Simulation summary

Co3Mn4Ni in I4/mmm | HSE12 | density of electronic states g(E) within roughly 0.2 eV on either side of the Fermi level 0.509 states/eV per atom | spin polarization around the Fermi energy -70.79 % | maximum local spin moment 3.706 Bohr magnetons